Computed values

## sodium lithium nitride (NaLi₃N₁₂) (C2/m, #12)
PET-MAD-S 1.6 (machine-learned potential) results
G_H: 17.19 GPa
isotropic Young's modulus in the Voigt–Reuss–Hill (VRH) scheme: 44.15 GPa
highest Γ-point phonon frequency of the simulation cell: 2211 1/cm
ΔE_mix vs. C2/m LiN₃ and C2/m NaN₃: 12.07 meV per atom
ν (Hill average): 0.284
polycrystalline P-wave velocity: 5.478 km s⁻¹

## Br₉Cs₅Nb₂S₄ (Immm, #71), neutral niobium-on-bromine antisite (site 1 of 3), 40-atom cell, from the pure elements
DFT (PBEsol) results
formation enthalpy: 9.71 eV

## sodium lead sulfide (Na₂Pb₂S₃) (C2/m, #12)
HSE06 hybrid DFT results
shortest nearest-neighbor distance: 2.660 Å

## gahnite (zinc aluminate), selenium-on-zinc substitution, 12.5% Se
HSE06 hybrid DFT results
calculated widest DOS gap near the Fermi level E_F: 3.738 eV
calculated electronic gap between occupied and empty levels: 3.738 eV